reactant-complex minimum on the gas-phase potential energy surface for the oxidative addition MoCl₄ + Cl₂ → MoCl₆, 2S+1 = 3 | ωB97X-D3(BJ) | scissile Cl–Cl bond distance: 1.98 Å | MBO(Cl–Cl), bond broken by the reaction: 1.09 | Mo–Cl distance for the shorter bond formed in the reaction: 2.72 Å | Mo-Cl Mayer index, shorter of the reaction's new bonds: 0.30 | Mo–Cl bond length (longer bond formed by the reaction): 3.82 Å | Mayer bond order of the longer Mo-Cl bond formed in the reaction: 0.02